DFT results

Br (space group I4/mmm); r2SCAN+D3(BJ); average DOS within approximately ±0.2 eV of the Fermi level: 0.419 states/eV per atom; Fermi velocity averaged over the Fermi surface: 13.04 10⁵ m/s; relative total energy (Cmce phase taken as zero): 221.0 meV atom⁻¹
SnGeS$_3$ (space group P-31m), on the lattice of SnGeSe3; r²SCAN; average DOS within approximately ±0.2 eV of the Fermi level: 0.558 states/eV per atom
LaZrPd$_6$ (space group P4/mmm); GGA-PBEsol; average DOS within approximately ±0.2 eV of the Fermi level: 0.176 states/eV per atom
3C-Ag, +0.75% biaxial strain in the (110) plane; DFT-LDA; average DOS within approximately ±0.2 eV of the Fermi level: 0.272 states/eV per atom; Fermi velocity averaged over the Fermi surface: 13.98 10⁵ m/s
HfNi7 (space group P-6m2); rVV10; average DOS within approximately ±0.2 eV of the Fermi level: 1.591 states/eV per atom; spin polarization near the Fermi level: -38.20 %; largest local spin magnetic moment μ$_{spin}$: 0.248 μB
CrCo$_3$ (space group P6$_3$/mmc); GGA-PBEsol; average DOS within approximately ±0.2 eV of the Fermi level: 1.181 states/eV per atom
RuCoNiSi$_6$ (space group Imm2), at 9 GPa; WC; average DOS within approximately ±0.2 eV of the Fermi level: 0.315 states/eV per atom
PdNiIn2Bi (space group P3m1); HSE12s; average DOS within approximately ±0.2 eV of the Fermi level: 0.371 states/eV per atom
YCoAlGa (space group Cmc2$_1$); vdW-DF-cx; average DOS within approximately ±0.2 eV of the Fermi level: 0.786 states/eV per atom
V2MoPb (space group Ama2); r²SCAN; average DOS within approximately ±0.2 eV of the Fermi level: 0.467 states/eV per atom
GdH$_3$ (space group P6$_3$/mmc), +2% biaxial strain in the (0001) plane; r²SCAN; average DOS within approximately ±0.2 eV of the Fermi level: 0.020 states/eV per atom; largest local spin magnetic moment μ$_{spin}$: 6.773 μB; E$_{strain}$: 5.413 meV atom⁻¹; avg. in-plane stress (+ = tension): 4.529 GPa
Hf$_2$VSe$_4$Te$_2$ (space group C2/m); DFT-LDA; average DOS within approximately ±0.2 eV of the Fermi level: 0.723 states/eV per atom
InTa$_3$Bi$_5$ (space group P6/mmm), -3% biaxial strain in the (10-10) plane; LAK; average DOS within approximately ±0.2 eV of the Fermi level: 0.479 states/eV per atom
Pd$_5$Ag (space group P4/mmm); r2SCAN+rVV10; average DOS within approximately ±0.2 eV of the Fermi level: 1.615 states/eV per atom
CrAu$_5$ (space group Cmmm), -3.6% uniaxial strain along [010]; GGA-PBEsol; average DOS within approximately ±0.2 eV of the Fermi level: 0.426 states/eV per atom; spin polarization near the Fermi level: 3.71 %; largest local spin magnetic moment μ$_{spin}$: 3.357 μB; E$_{strain}$: 3.144 meV atom⁻¹; tension-positive uniaxial stress: -1.649 GPa
LuAuSi (space group P-6m2), +0.75% uniaxial strain along [0001]; HSE; average DOS within approximately ±0.2 eV of the Fermi level: 0.176 states/eV per atom
Pd$_3$Co (space group P6$_3$/mmc), +1.5% biaxial strain in the (0001) plane, other dimensions held; GGA-PBEsol; average DOS within approximately ±0.2 eV of the Fermi level: 1.439 states/eV per atom; spin polarization near the Fermi level: -75.85 %; largest local spin magnetic moment μ$_{spin}$: 2.100 μB; E$_{MAE}$ (easy axis > 0): 0.128 meV atom⁻¹; MCA energy density (+ easy axis, − easy plane): 1.448 MJ/m³; orbital magnetic moment of the most magnetic element: 0.131 μB; vs experiment: Co0.25Pd0.75 (alloy, Fm-3m): magnetic anisotropy constant = 0.07 MJ/m³ (perpendicular film anisotropy Ku = MsHk/2, 50 nm sputtered film on MgO seed, nominal composition, approximate); unstrained Pd3Co (phase not stated): ordered moment = 2 μB (for Co, neutron diffraction)
MnRh$_5$Cu$_2$ (space group I4/mmm), +1.6% biaxial strain in the (100) plane; r²SCAN; average DOS within approximately ±0.2 eV of the Fermi level: 1.106 states/eV per atom; spin polarization near the Fermi level: 38.81 %; largest local spin magnetic moment μ$_{spin}$: 3.757 μB; E$_{strain}$: 5.111 meV atom⁻¹; avg. in-plane stress (+ = tension): 3.798 GPa
HfZrCoSi2 (space group C2/m); vdW-DF2; average DOS within approximately ±0.2 eV of the Fermi level: 0.691 states/eV per atom
Sc$_4$SbTe$_4$ (space group C2/m), -2% uniaxial strain along [001]; HISS; average DOS within approximately ±0.2 eV of the Fermi level: 0.245 states/eV per atom; E$_{strain}$: 2.318 meV atom⁻¹; tension-positive uniaxial stress: -1.367 GPa
TiRu$_2$Si (space group Fm-3m), +1% uniaxial strain along [110], other dimensions held; GGA-PBEsol; average DOS within approximately ±0.2 eV of the Fermi level: 0.034 states/eV per atom; E$_{strain}$: 1.591 meV atom⁻¹; tension-positive uniaxial stress: 4.366 GPa
La$_2$Nb$_2$C$_3$ (space group C2/m); optPBE-vdW; average DOS within approximately ±0.2 eV of the Fermi level: 0.767 states/eV per atom
Co2Al2Ge (space group P-3m1); HSE; average DOS within approximately ±0.2 eV of the Fermi level: 0.399 states/eV per atom
CoNiSi$_2$ (space group Pmc2$_1$), +1% biaxial strain in the (001) plane; GGA-PBEsol; average DOS within approximately ±0.2 eV of the Fermi level: 0.337 states/eV per atom; E$_{strain}$: 2.154 meV atom⁻¹; avg. in-plane stress (+ = tension): 2.861 GPa